First-principles data

formula & case & method & remark & result \\
\hline
SiMe4 adsorbed on Si(100)-(2×1), with one F on each dimer atom & intact molecule, surface coverage 0.85 nm^-2 & r²SCAN+rVV10 & not checked against measurements & adsorption energy, defined as E(adsorbate/surface) − E(surface) − E(free adsorbate) -0.30 eV \\
pair of neutral H and Mg atoms in vacuum & unrestricted formalism, lowest electronic state obtained & scalar-relativistic r²SCAN & - & ⟨S²⟩ value at R = 0.6 Å 0.76; ⟨S²⟩ value at R = 0.7 Å 0.76; ⟨S²⟩ value at R = 0.8 Å 0.76; ⟨S²⟩ value at R = 0.9 Å 0.75; ⟨S²⟩ value at R = 1 Å 0.75; ⟨S²⟩ value at R = 1.1 Å 0.75 \\